DFT results

According to r2SCAN with spin–orbit coupling, holes in orthorhombic Cs2Te5 (Cmcm, no. 63) (remark: The undoped crystal's own electrons and holes change the coefficient by 10 μV/K or more up to 10¹⁸ per cm³ at 600 K and up to 10¹⁹ at 900 K, and the second set's often at heavier doping and lower temperature too. Those values, of which some even have their sign reversed, hang on the gap, and on giving electrons and holes the same relaxation time. r2SCAN usually makes a gap too narrow. HSE06 gives these bands a gap of 0.83 eV) has a maximum S²σ/τ at room temperature for abs(S) ≥ 100 μV/K of 3.2 ×10¹⁰ W/(m K² s).